According to r2SCAN + spin-orbit coupling, valence-band holes in CaGa2O4 in No. 40 has a highest power factor over relaxation time (300 K) of 5.5 ×10¹⁰ W/(m K² s), a highest power factor over relaxation time (600 K) of 12 ×10¹⁰ W/(m K² s) and a highest power factor over relaxation time (900 K) of 17 ×10¹⁰ W/(m K² s).